Within r2SCAN meta-GGA, Ir4ZnB3 (space group Pmmm) is found to have a bare Drude plasma energy of 5.42 eV, a lowest bare plasma energy over all polarisations of 3.79 eV, a solar absorptance αs (opaque) of 47 %, a luminous transmittance T_lum for a 10 nm thin film of 32 %, a spectral width of the indefinite-permittivity range of 0.00 eV and an average interband dielectric loss factor ε″ over the 800–2500 nm band of 19.

Rh3Sc2Si (space group P6_3/mmc) was studied in r2SCAN meta-GGA, where its bare Drude plasma energy equals 3.28 eV, its lowest bare plasma energy over all polarisations equals 2.41 eV, its ħω of the lowest plasmon equals 11.53 eV, its solar absorptance αs (opaque) equals 40 %, its luminous transmittance T_lum for a 10 nm thin film equals 16 % and its spectral width of the indefinite-permittivity range equals 0.00 eV.

Within r2SCAN meta-GGA, Ga4AuPd3Ca2 (space group P-4m2) is found to have a bare Drude plasma energy of 5.29 eV, a lowest bare plasma energy over all polarisations of 4.35 eV, a ħω of the lowest plasmon of 11.61 eV, a plasmonic FOM (−Re ε/Im ε) at 633 nm of 1.4, a solar absorptance αs (opaque) of 24 % and a luminous transmittance T_lum for a 10 nm thin film of 39 %.

Within r2SCAN meta-GGA, AlGaAuZr (space group Pmmm) is found to have a bare Drude plasma energy of 5.18 eV, a lowest bare plasma energy over all polarisations of 4.82 eV, a ħω of the lowest plasmon of 15.14 eV, a solar absorptance αs (opaque) of 45 %, a luminous transmittance T_lum for a 10 nm thin film of 24 % and a spectral width of the indefinite-permittivity range of 0.00 eV.

Within r2SCAN meta-GGA, Ga3RhZr2 (space group Cm) is found to have a bare Drude plasma energy of 3.25 eV, a lowest bare plasma energy over all polarisations of 2.87 eV, a ħω of the lowest plasmon of 16.32 eV, a solar absorptance αs (opaque) of 45 %, a luminous transmittance T_lum for a 10 nm thin film of 25 % and a spectral width of the indefinite-permittivity range of 0.00 eV.

Within r2SCAN meta-GGA, TiNbPdCu (space group P4mm) is found to have a bare Drude plasma energy of 4.22 eV, a lowest bare plasma energy over all polarisations of 3.59 eV, a ħω of the lowest plasmon of 11.88 eV, a plasmonic FOM (−Re ε/Im ε) at 633 nm of 0.02, a solar absorptance αs (opaque) of 41 % and a luminous transmittance T_lum for a 10 nm thin film of 17 %.

MgRuGe2 (space group Cmcm) was studied in r2SCAN meta-GGA, where its bare Drude plasma energy equals 2.63 eV, its lowest bare plasma energy over all polarisations equals 2.37 eV, its ħω of the lowest plasmon equals 18.50 eV, its solar absorptance αs (opaque) equals 50 %, its luminous transmittance T_lum for a 10 nm thin film equals 23 % and its spectral width of the indefinite-permittivity range equals 0.00 eV.

Within r2SCAN meta-GGA, Sc2RuIn2 (space group I4/mmm) is found to have a bare Drude plasma energy of 4.14 eV, a lowest bare plasma energy over all polarisations of 3.96 eV, a ħω of the lowest plasmon of 12.17 eV, a plasmonic FOM (−Re ε/Im ε) at 633 nm of 0.30, a solar absorptance αs (opaque) of 36 % and a luminous transmittance T_lum for a 10 nm thin film of 15 %.

tetraberyllium boride (space group P4/nmm) was studied in r2SCAN meta-GGA, where its bare Drude plasma energy equals 6.55 eV, its lowest bare plasma energy over all polarisations equals 4.46 eV, its solar absorptance αs (opaque) equals 43 %, its luminous transmittance T_lum for a 10 nm thin film equals 48 %, its spectral width of the indefinite-permittivity range equals 0.61 eV and its average interband dielectric loss factor ε″ over the 800–2500 nm band equals 5.0.

GaPd5Te (space group P4/mmm) was studied in r2SCAN meta-GGA, where its bare Drude plasma energy equals 3.46 eV, its plasmonic FOM (−Re ε/Im ε) at 633 nm equals 0.53, its solar absorptance αs (opaque) equals 37 %, its luminous transmittance T_lum for a 10 nm thin film equals 23 %, its spectral width of the indefinite-permittivity range equals 0.00 eV and its average interband dielectric loss factor ε″ over the 800–2500 nm band equals 44.

ZnLa2Si3 (space group Fmmm) was studied in r2SCAN meta-GGA, where its bare Drude plasma energy equals 2.67 eV, its lowest bare plasma energy over all polarisations equals 2.14 eV, its ħω of the lowest plasmon equals 13.82 eV, its solar absorptance αs (opaque) equals 46 %, its luminous transmittance T_lum for a 10 nm thin film equals 31 % and its spectral width of the indefinite-permittivity range equals 0.00 eV.

Within r2SCAN meta-GGA, AuSbAs (space group P2_13) is found to have a bare Drude plasma energy of 4.62 eV, a ħω of the lowest plasmon of 15.99 eV, a solar absorptance αs (opaque) of 39 %, a luminous transmittance T_lum for a 10 nm thin film of 16 % and an average interband dielectric loss factor ε″ over the 800–2500 nm band of 34.

Ga4RuY (space group Pmma) was studied in r2SCAN meta-GGA, where its bare Drude plasma energy equals 3.78 eV, its lowest bare plasma energy over all polarisations equals 3.43 eV, its ħω of the lowest plasmon equals 14.72 eV, its solar absorptance αs (opaque) equals 46 %, its luminous transmittance T_lum for a 10 nm thin film equals 20 % and its spectral width of the indefinite-permittivity range equals 0.00 eV.

Cu6MgGe2 (space group P4/mmm) was studied in r2SCAN meta-GGA, where its bare Drude plasma energy equals 6.62 eV, its lowest bare plasma energy over all polarisations equals 6.08 eV, its ħω of the lowest plasmon equals 15.04 eV, its plasmonic FOM (−Re ε/Im ε) at 633 nm equals 0.54, its solar absorptance αs (opaque) equals 31 % and its luminous transmittance T_lum for a 10 nm thin film equals 28 %.

Sc4RuCu2In (space group R-3m) was studied in r2SCAN meta-GGA, where its bare Drude plasma energy equals 4.01 eV, its lowest bare plasma energy over all polarisations equals 3.49 eV, its ħω of the lowest plasmon equals 12.85 eV, its solar absorptance αs (opaque) equals 44 %, its luminous transmittance T_lum for a 10 nm thin film equals 30 % and its spectral width of the indefinite-permittivity range equals 0.00 eV.

Zn3Sc2La (space group P4/mmm) was studied in r2SCAN meta-GGA, where its bare Drude plasma energy equals 3.41 eV, its lowest bare plasma energy over all polarisations equals 2.38 eV, its ħω of the lowest plasmon equals 12.44 eV, its solar absorptance αs (opaque) equals 42 %, its luminous transmittance T_lum for a 10 nm thin film equals 23 % and its spectral width of the indefinite-permittivity range equals 0.00 eV.

Within r2SCAN+rVV10, Ba3Pd2Bi3 (space group Cmcm) is found to have a bare Drude plasma energy of 2.32 eV, a lowest bare plasma energy over all polarisations of 2.05 eV, a ħω of the lowest plasmon of 10.88 eV, a solar absorptance αs (opaque) of 59 %, a luminous transmittance T_lum for a 10 nm thin film of 39 % and a spectral width of the indefinite-permittivity range of 0.00 eV.

Sn2In2Ba3 (space group C2/m) was studied in r2SCAN meta-GGA, where its bare Drude plasma energy equals 2.14 eV, its lowest bare plasma energy over all polarisations equals 1.36 eV, its ħω of the lowest plasmon equals 9.71 eV, its solar absorptance αs (opaque) equals 57 %, its luminous transmittance T_lum for a 10 nm thin film equals 30 % and its spectral width of the indefinite-permittivity range equals 0.00 eV.

Within r2SCAN meta-GGA, Ga4Pt2La3 (space group C2/m) is found to have a bare Drude plasma energy of 3.06 eV, a lowest bare plasma energy over all polarisations of 2.07 eV, a ħω of the lowest plasmon of 12.84 eV, a plasmonic FOM (−Re ε/Im ε) at 633 nm of 0.24, a solar absorptance αs (opaque) of 42 % and a luminous transmittance T_lum for a 10 nm thin film of 30 %.

Pt2Rh4Y2B (space group I4/mmm) was studied in r2SCAN meta-GGA, where its bare Drude plasma energy equals 4.71 eV, its lowest bare plasma energy over all polarisations equals 4.58 eV, its ħω of the lowest plasmon equals 11.89 eV, its solar absorptance αs (opaque) equals 43 %, its luminous transmittance T_lum for a 10 nm thin film equals 17 % and its spectral width of the indefinite-permittivity range equals 0.00 eV.

NiPrP (space group P6_3/mmc) was studied in r2SCAN meta-GGA, where its bare Drude plasma energy equals 3.07 eV, its lowest bare plasma energy over all polarisations equals 1.84 eV, its ħω of the lowest plasmon equals 15.82 eV, its solar absorptance αs (opaque) equals 54 %, its luminous transmittance T_lum for a 10 nm thin film equals 44 % and its spectral width of the indefinite-permittivity range equals 0.00 eV.

AlGa4Sc5 (space group P4/mmm) was studied in r2SCAN meta-GGA, where its bare Drude plasma energy equals 3.54 eV, its lowest bare plasma energy over all polarisations equals 3.09 eV, its ħω of the lowest plasmon equals 14.41 eV, its plasmonic FOM (−Re ε/Im ε) at 633 nm equals 0.06, its solar absorptance αs (opaque) equals 42 % and its luminous transmittance T_lum for a 10 nm thin film equals 18 %.

Within r2SCAN meta-GGA, Zn2Ni5Nb (space group I4/mmm) is found to have a bare Drude plasma energy of 3.08 eV, a lowest bare plasma energy over all polarisations of 2.63 eV, a ħω of the lowest plasmon of 15.06 eV, a plasmonic FOM (−Re ε/Im ε) at 633 nm of 0.08, a solar absorptance αs (opaque) of 38 % and a luminous transmittance T_lum for a 10 nm thin film of 12 %.

Ag2YbGd (space group Fm-3m) was studied in r2SCAN meta-GGA, where its bare Drude plasma energy equals 4.37 eV, its ħω of the lowest plasmon equals 11.17 eV, its plasmonic FOM (−Re ε/Im ε) at 633 nm equals 0.90, its solar absorptance αs (opaque) equals 36 %, its luminous transmittance T_lum for a 10 nm thin film equals 48 % and its average interband dielectric loss factor ε″ over the 800–2500 nm band equals 30.